V$_{3}$MnRe$_{2}$Co$_{3}$Pt$_{3}$ (space group P$\bar{1}$) was studied in MACE-MPA-0 (machine-learned potential), where its Voigt–Reuss–Hill shear modulus equals 125.9 GPa, its VRH Young's modulus equals 318.5 GPa, its highest Γ-point phonon frequency of the simulation cell equals 249.1 1/cm, its formation energy referenced to the Pmmm phases of VMnCoPt and VReCoPt equals -3.005 meV atom⁻¹, its polycrystalline Poisson's ratio ν (Hill average) equals 0.265 and its longitudinal acoustic velocity (polycrystalline average) equals 5.306 km/s.